First-principles data

Within rev-vdW-DF2, the band of the bend of OH bonded to Hf and Ta (mixed with the Hf-O stretch of O bonded to Hf and Ta; the lower in wavenumber of 2 such; one mode per cell) at the reacting site after the step Ta-O-H* + HfCl4 → Ta-O-HfCl3* + HCl (earlier: TaCl5 binds at O-H and loses Cl as HCl, then H2O replaces the grafted group's Cl with OH, releasing HCl (four times)) on α-cristobalite SiO2(101) surface with 4.9 single silanol groups per nm² (1.6 nm² cell) (remark: such values missed their lab check in r2SCAN+rVV10; the product may have lower forms) is found to have a harmonic wavenumber of 529 cm-1.